crystal & symmetry & case & functional & remark & result \\
\hline
(O₂)_i in low-density a-InGaZnO₄ (ρ = 5.53 g cm⁻³) & - & next to a void, where at charge 0 it settles as molecular O₂ in the triplet state, both O atoms lacking bonds to metal cations & HSE06 & a learned potential made the glass; not checked against measurements, and a related check on crystals missed; one site in one model & effective two-electron correlation energy (U_eff) -0.44 eV \\
a-In-Ga-O (In:Ga = 1:5) containing an O_i defect & - & where, in charge state 0, a peroxide bond joins an O with 1.97 and 2.01 Å bonds to Ga and an O with 1.92 and 2.02 Å bonds to Ga, EF at the conduction band bottom, referenced to half the energy of O₂ & DD-PBE0 & a learned potential made the glass; not checked against measurements, and a related check on crystals missed; a single hole may be bound too weakly; one site in one model & defect formation energy E^f[X^q] for q = -1 -0.07 eV \\
substrate-free HfO₂ film 4 cation layers thick, cut parallel to the (001) plane of the monoclinic P21/c crystal & - & with 2 adsorbed H₂O per face in a 26 Å² surface unit cell & HSE06 on r²SCAN+rVV10 geometries & not checked against measurements; sensitive to the arrangement of H & magnitude of the vacuum-level offset between the two faces 0.01 eV; change in ionization potential relative to the bare film (from the bulk VBM, averaged over both surfaces) -1.53 eV \\
hexagonal gallium nitride & - & Sn_{Ga} center, in the q = +1 charge state & r²SCAN + T-matrix & not checked against measurements; the defect's scattering is probably a little low; a weak resonance can come from the cell's size & frequency of resonant phonon scattering 3.8 THz \\
hcp Ru (11-22)[1-100] symmetrical tilt grain boundary containing O & - & boundary loaded with 1.06 solute atoms per nm² & PBEsol & the same calculation in r2SCAN missed its lab check & segregation energy at the most favorable segregation site, referenced to the lowest-energy bulk Ru site (negative means segregation is favorable) -0.70 eV \\
wurtzite GaN with La on 16.7% of the cation sites & - & stress-free, one quasi-random Ga40La8N48 cell, single domain & r²SCAN+rVV10 & not checked against measurements & piezoelectric coefficient e33 0.91 C/m²; piezoelectric coefficient e31 -0.52 C/m²; piezoelectric coefficient e15 -0.47 C/m²; effective piezoelectric stress coefficient e31,f of a clamped film -0.85 C/m² \\
HCN* → CN* + H* on Co/Si-terminated CoSi(100) & - & - & harmonic transition-state theory on r²SCAN+rVV10//rev-vdW-DF2 & the same calculation in rev-vdW-DF2 missed its lab check on barriers; the slab's lower magnetic state isn't used & lg(k_fwd/s⁻¹) at 200 °C 7.8; lg(k_fwd/s⁻¹) at 300 °C 8.8; lg(k_fwd/s⁻¹) at 400 °C 9.4; log10 of the reverse rate coefficient in s⁻¹ per surface site at 300 °C, for unit coverages of the reacting species 8.8; log10 of the reaction probability per gas-surface collision at 300 °C 0.0 \\
gaseous Ru(O2CH)3 & - & name: tris(formato)ruthenium & ωB97M-V//ωB97X-D3(BJ) & - & E(cation//cation) − E(cation//neutral) -0.27 eV; energy change of the anion on relaxation from the neutral geometry -0.32 eV \\
B4 zinc oxide & - & C_{Zn} center, q = +2, C relaxed off-site, no electron–phonon scattering, defect density 1e20 cm⁻³ & PBEsol (partly with r²SCAN force constants) + T-matrix and Boltzmann transport & the same calculation in r2SCAN missed its lab check on dopants that give free carriers; the defect's scattering is probably a little low; the longest shear waves are probably too slow; rough, as an atom is too loosely held to be harmonic & mean phonon-defect scattering rate at 0.5 THz (force-constant perturbation only) 0.47 ns⁻¹; mean phonon-defect scattering rate at 1 THz (force-constant perturbation only) 23 ns⁻¹ \\
trigonal Ni₂Al₃(11-21) surface & P-3m1 & outer planes as cut: Al/Ni/Al/Ni at depths of 0.0/0.4/0.7/0.9 Å, axes: 4.0 × 4.0 × 4.9 Å & optB88-vdW//rev-vdW-DF2 & not checked against measurements & surface energy 2.07 J m-2 \\
gas-phase dissociation SbH2(tBu) → SbH(tBu) + H & - & - & PBE0-D3(BJ)//ωB97X-D3(BJ) & not checked against measurements & BDE at 0 K 2.72 eV \\
Sr-site-substituted SrTiO₃ in the perovskite structure (3 Ba per 4 f.u.) & - & lowest arrangement found, (001) film at +3% biaxial strain, space group Pmm2, pseudocubic axes a ≤ b, single domain at 0 K and fixed strain & r²SCAN+rVV10 with PBEsol's Born charges and ε∞ & this method missed its lab check; for one orientation of the dopants; the cell is polar, so this may be a frozen ferroelectric's response; omits the quantum motion that keeps real SrTiO3 non-polar & out-of-plane εr between E = −1 and +1 MV/cm 67.5; field-induced polarization perpendicular to the film at 1 MV/cm 5.89 μC/cm²; stored energy density U (E = 1 MV/cm, out of plane) 2.86 J/cm³ \\
monoclinic gallium oxide & - & As_{O} center, ground-state structure at each charge state q & DD-r²SCAN & its two charges lie on unlike sites or axes; not checked against measurements & charge-state transition level (+/−) referenced to the VBM 3.77 eV; pressure dependence of the (+1/-1) level above EV, d(ET − EV)/dP 2 meV/GPa; rate of change with pressure of EC − ET for the (+1/-1) level 42 meV/GPa \\
amorphous ternary oxide containing indium and gallium in a mole ratio of 1 to 1 & - & O atom (bonded to 2 In and 1 Ga; 3.49 Å from the defect) at interstitial H (charge -1; as a hydroxyl; nearest metals Ga at 2.4 Å, Ga at 2.4 Å, Ga at 2.6 Å, In at 2.9 Å and In at 3.1 Å) & HSE06 on r²SCAN geometries & such values missed their lab check; a learned potential made the glass; it may ionize in a larger cell; metals trap two of the electrons, and in HSE06 such forms are almost never as stable as charge +1; includes a lasting rearrangement of the glass & ¹⁷O quadrupole coupling C_Q (eQV_zz/h) 5.77 MHz \\
gaseous NiF(OH) & - & name: fluoro(hydroxo)nickel & ωB97M-V//ωB97X-D3(BJ) & - & E(cation//cation) − E(cation//neutral) -0.13 eV; energy change of the anion on relaxation from the neutral geometry -0.21 eV \\
SmScO₃ with the ilmenite structure & - & SG R-3, σij = 0 & HSE06 on r²SCAN+rVV10 geometries & not checked against measurements; the ilmenite-type cell's phonons weren't tested; 4f levels left out & calculated electronic band gap 5.81 eV \\
RhAl(001)/BaTiO₃(001)/RhAl(001) capacitor (P4mm film, Rh-terminated electrodes) under short-circuit boundary conditions & - & 17 cation planes thick, ending in TiO2, CsCl-type RhAl strained to fit the film, abrupt single-domain model, at the interface that the polarization points away from & r²SCAN+rVV10 & not checked against measurements; the electrode is strained by up to 5.7% & surface density of contacts between the film's O and the electrode's Rh 12.7 per nm²; smallest interatomic separation between film-side O and electrode-side Rh 2.09 angstrom; average O(film)–Rh(electrode) contact distance 2.09 angstrom; surface density of contacts between the film's Ti and the electrode's Rh 25.4 per nm²; smallest interatomic separation between film-side Ti and electrode-side Rh 2.94 angstrom; average Ti(film)–Rh(electrode) contact distance 2.94 angstrom \\
periclase (magnesium oxide) & - & Pd_{Mg} center, ground-state structure at each charge state q & HSE06 & the supercell may bias an open shell's anisotropy; not checked against measurements & biaxial strain coefficient of the defect formation energy ((001) plane, tensile positive), lowest value over all orientations, charge state -1, Fermi energy at the valence-band edge -192 meV/%; maximum dE_f/dε over defect orientations for biaxial tensile strain in the (001) plane, q = -1, EF at the VBM -62 meV/%; strain derivative of the defect formation energy for uniaxial stress along [110] (tensile strain positive), charge state -1, EF at the VBM, minimum over defect orientations -91 meV/%; formation energy change per unit tensile strain under [110] uniaxial stress, highest value over orientations, q = -1, EF at the valence band maximum -29 meV/% \\
a-Al₂O₃ slab with 7.2 surface OH per nm² & - & reaction [C6H5O]* + MoO2Cl2 → Cl* + [C6H5O]MoO2Cl at a full inhibitor layer of phenol (bound by phenol + OH* → C6H5O* + H2O; 3.6 per nm²), less one molecule per cell,, 10 Pa gas pressure, 1.11 nm² cell & transition-state theory on rev-vdW-DF2//r²SCAN+rVV10 & not checked against measurements; from a constrained structure, not a true saddle; one patch of a glass that a learned potential made; the slab has a lower form; the top may be a constrained point on the way into the layer; with estimated vibrations & log₁₀ of the net reaction rate per surface site (s⁻¹) at 250 °C, side reactions ignored -1.8; log₁₀ of the net reaction rate per surface site (s⁻¹) at 400 °C, side reactions ignored -1.6; log₁₀ of the net reaction rate per surface site (s⁻¹) at 550 °C, side reactions ignored -1.5 \\
a-In–Ga–Zn–O with cation ratio In:Ga:Zn = 2:2:1 & - & Ga atom (bonded to 4 O at 1.80 to 1.84 Å), pristine structure from quench run 4 & r2SCAN & such values missed their lab check; a learned potential made the glass & nuclear quadrupole coupling constant C_Q of ⁷¹Ga 13.5 MHz; quadrupolar asymmetry parameter ηQ 0.51 \\
a-In–Ga–Zn–O with cation ratio In:Ga:Zn = 2:1:1 & - & In atom (neighbours O at 2.11, 2.13, 2.15, 2.21 and 2.30 Å; nearest metal Ga at 3.04 Å; 2.28 Å from the defect) at an O vacancy (charge +1; the missing O was bonded to 2 In and 2 Zn; nearest metals In at 2.1 Å, Zn at 2.2 Å, In at 2.3 Å, Zn at 2.5 Å and Zn at 3.5 Å) & LAK on r²SCAN geometries & a learned potential made the glass; it may ionize in a larger cell; this form is never the stable one in HSE06 & s-orbital spin population in the atom's PAW sphere 0.024 electrons; p-projected spin density integrated over the atomic PAW sphere 0.015 electrons; local d spin magnetization in the PAW sphere 0.006 electrons \\
adsorbate-free Co(0001) surface & - & ordered monolayer of the carboxylic acid C5H10O2 (R-COOH → RCOO* + ½ H2, R = butyl), molecular coverage 5.44 nm⁻², 2 per periodic cell & optB88-vdW on rev-vdW-DF2 geometries & not checked against measurements; uncertain by about 0.2 μB & m_spin(coated FM slab) − m_spin(uncoated FM slab) -0.1 μB per molecule \\
dissociative attachment process e + BCl₃(NH₃) → Cl⁻ + BCl₂(NH₃) in the gas phase & - & - & B2GP-PLYP-D3(BJ)//ωB97X-D3(BJ) & not checked against measurements & thermochemical threshold at 0 K 1.41 eV \\
the gas-phase dissociation CHFBr⁺ → CHF + Br⁺ & - & - & ωB97M-V//ωB97X-D3(BJ) & not checked against measurements & 0 K dissociation energy 6.12 eV \\